Within HSE06@PBE, the (001) surface plane of scheelite hafnium germanate (10.4 Å slab) is found to have an electron affinity χ of 3.24 eV. Within HSEsol, InAl2P3 (P3m1, trigonal) is found to have a calculated E_gap of 1.87 eV. Within DFT-PBEsol, Si4Ge3C (P-43m) is found to have an average DOS within approximately ±0.4 eV of the Fermi level of 0.108 states/eV per atom. The (11-20) surface plane of ordered Ga0.5Al0.5Sb (R3m, rhombohedral) (13.0 Å slab) was studied in DFT-PBEsol, where its surface energy σ equals 0.60 J/m2. Within revPBE, the (100) surface of PdPtSi2 (Pmn21) (7.2 Å film) (remark: doubtful: it includes the strain energy of another functional's geometry) is found to have a surface energy σ of 1.35 J/m2. Within DFT-PBEsol, ordered Sn0.375Si0.125Ge0.5 (P-43m, cubic) is found to have a bulk modulus B0 of 58 GPa. Within MACE-MPA-0 (machine-learned potential), MgCdZnO3 (P3m1, trigonal) is found to have a volume per atom of 11.1 Å³ per atom. The (100) surface plane of AgCuAl (Imm2, orthorhombic) (4.5 Å slab) was studied in DFT-r2SCAN (remark: doubtful), where its average DOS within approximately ±0.2 eV of the Fermi level equals 0.378 states/eV per atom. Within DFT-PBEsol, SnSi2Ge3 (Imm2, orthorhombic) is found to have a calculated E_gap of 0.21 eV. A neutral vacancy on the tellurium sublattice (VTe) (site 5 of 6) in BiSb5Se3Te6 (Cm, monoclinic) (45-atom simulation cell) was studied in r²SCAN+D3(BJ), where its average outward movement of the atoms coordinating the defect site equals -0.157 Å and its displacement d_max of the most displaced host atom equals 0.399 Å. Within DFT-PBE, YScAl2N4 (Pmm2, orthorhombic) is found to have an orientationally averaged effective hole mass (harmonic average) of 0.431 m₀. An iodine-on-sulfur substitution (IS) (site 3 of 5) in ordered CdS0.625Se0.375 (P3m1, trigonal) (substitution level 1/15) was studied in DFT-r2SCAN, where its substitutional energy equals 1.30 eV. ordered In0.5Ga0.5P0.5Sb0.5 (P3m1, trigonal) was studied in DFT-PBE, where its volume per atom equals 28.3 Å³ per atom. Within PET-OMAD-S (machine-learned potential), Hg substituting for In in Ag6InSn (Pmm2) (1 in 4) is found to have a substitutional energy of -0.12 eV. Within DFT-PBE, the (001) surface plane of PtSn4 (Ccce, orthorhombic) (12.8 Å slab) is found to have an average DOS within approximately ±0.2 eV of the Fermi level of 0.458 states/eV per atom. A two-dimensional crystal of tetradymite-type Bi2Se2Te (2 ML) was studied in DFT (LDA), where its electron affinity χ equals 5.10 eV. The (010) surface plane of Cd2SnO4 (dicadmium stannate) (Pbam, orthorhombic) (14.9 Å slab) was studied in DFT-PBEsol, where its average distance from each atom to its closest neighbor equals 2.112 Å, its film thickness measured between the outermost atomic centers equals 13.63 Å and its minimum atomic pair distance r_min equals 2.049 Å. A neutral platinum-on-bromine antisite (PtBr) in PtPBr (P3m1, trigonal) (27-atom cell, μi = μi(pure element)) was studied in rev-vdW-DF2, where its energy of formation equals 2.05 eV. Ta2Hf2CN3 (P-6m2) was studied in DFT-r2SCAN, where its unit-cell edge length a equals 3.141 Å and its c-axis length equals 10.68 Å. The (101) surface plane of Ba3Sc2O6 (I4/mmm, tetragonal) (4.0 Å slab) was studied in DFT-PBEsol, where its electron affinity χ equals 1.44 eV. In2AuSb3 (Cm) was studied in DFT-PBEsol, where its average DOS within approximately ±0.4 eV of the Fermi level equals 0.476 states/eV per atom. Within DFT-PBE, the (010) surface of TaWO4 (Cmmm) (14.2 Å film) is found to have an average distance from each atom to its closest neighbor of 1.983 Å, a film thickness measured between the outermost atomic centers of 13.85 Å and a minimum atomic pair distance r_min of 1.869 Å. A neutral vacancy on the oxygen sublattice (VO) (site 3 of 4) in ordered Sn0.5Ge0.25Si0.25O2 (Cmm2, orthorhombic) (24-atom cell, μi = μi(pure element)) was studied in DFT-PBE, where its energy of formation equals 3.78 eV. Within DFT-r2SCAN, an antimony-on-selenium substitution (SbSe) (next to 2 Ga and 4 In) in ordered In0.5Ga0.5Se (P4/mmm, tetragonal) (substitution level 1/16) is found to have an average DOS within approximately ±0.4 eV of the Fermi level of 0.344 states/eV per atom.